Simulation summary

1. gas-phase protolysis Hf(N(CH3)2)3Cp + HCOOH → Hf(N(CH3)2)3(HCOO) + CpH: ωB97X-D3(BJ) R_Hf–C (reacting bond in reactant 1) 2.51 angstrom, MBO(Hf–C) for the reacting bond in the first reactant 1.60, Hirshfeld charge of Hf in the first reactant 0.63 e, second reactant's reacting H–O bond length 0.97 angstrom, Mayer bond order in reactant 2 of the H–O bond involved in the reaction 0.95